DFT results

Within DFT-PBEsol, neutral antisite Au on the Cu sublattice (AuCu) (next to 1 Au, 1 Cu and 6 Sn) in AuCu3Sn2Bi2 (P3m1) (32-atom cell) is found to have a DOS near EF (about ±0.4 eV) of 0.401 states/eV per atom. Within HSEsol, Y4InS3 (I4/mmm) is found to have a DOS near EF (about ±0.4 eV) of 0.227 states/eV per atom, a G_VRH of 52.31 GPa, a Hill Young's modulus EH of 130.1 GPa, an elastic stiffness constant C11 of 204.3 GPa, an elastic stiffness constant C12 of 24.91 GPa and an elastic stiffness constant C13 of 22.15 GPa. Within r²SCAN+SOC, Hf3Ti3CuTe2 (P-62m) is found to have a DOS near EF (about ±0.4 eV) of 0.654 states/eV per atom. C at the O position (CO) (site 3 of 4) in BaNb7O9 (P4/mmm) (11.1% C) was studied in DFT-PBEsol, where its DOS near EF (about ±0.4 eV) equals 0.323 states/eV per atom. Within GAM, Sn at the In position (SnIn) (next to 4 As) in In4AlN2As3 (Cm) (1 in 12) is found to have a DOS near EF (about ±0.4 eV) of 0.110 states/eV per atom. Te at the Se position (TeSe) in Pd5HgSe (P4/mmm) (1 in 4) was studied in r²SCAN+SOC, where its DOS near EF (about ±0.4 eV) equals 0.356 states/eV per atom. Within r²SCAN+SOC, a neutral C-site vacancy (VC) in Zr4InC2S (P-6m2) (32-atom cell) is found to have a DOS near EF (about ±0.4 eV) of 0.360 states/eV per atom. Mo4GaTe4S4 (I-4m2) was studied in DFT-PBEsol, where its DOS near EF (about ±0.4 eV) equals 0.606 states/eV per atom, its degree of spin polarisation around EF equals -5.90 % and its maximum atom-resolved spin moment equals 0.123 Bohr magnetons.